Compound & Symmetry & Case & Functional & Result \\
\hline
rhombohedral N5SiZr4 & R-3m & at 2 gigapascals & r²SCAN & atomic volume 11.2 Å³/atom \\
monoclinic Ag3Pd5 & C2/m & C2/m-type order, 46% pairs of dissimilar atoms & MACE-MPA-0 (machine-learned potential) & atomic volume 16.3 Å³/atom \\
tetragonal AgBrSrTe & P4/nmm & - & PET-OMat-S (machine-learned potential) & heat of formation -1.25 eV/atom \\
TaCoSe5 & Cmcm & +1.5% uniaxial strain along [100] & r2SCAN+rVV10 & DOS near EF (about ±0.4 eV) 0.589 states/eV per atom; E_strain 1.629 meV/atom; longitudinal stress in uniaxial tension (+) or compression (−) 1.716 GPa \\
zinc-blende MgSe & - & +2.25% [001]/[110] shear strain & r²SCAN & electron band mass 0.21 m_e \\
Ir4Bi4TeS3 & R3 & - & HSE & calculated minimum direct energy gap 1.488 eV; median of the optical transition energies 3.699 eV \\
tetragonal Sb2Sc4SeSn & I-42m & - & r²SCAN & atomic volume 33.9 Å³/atom \\
tetragonal BSb & P42/mnm & - & r²SCAN & electron band mass 0.36 m_e \\